Task: estimate the r2SCAN result for Zr8O3N [C2/m, monoclinic].
Answer: reflectivity (450 nm) 46 %, reflectivity (550 nm) 50 %, reflectivity (633 nm) 52 % and reflectivity (650 nm) 53 %

Q: What does r2SCAN give for CoNi3 [Pmmn, orthorhombic]?
A: The closest Ni–Ni contact distance is 2.44 Å and the Co–Ni nearest-neighbor distance is 2.45 Å.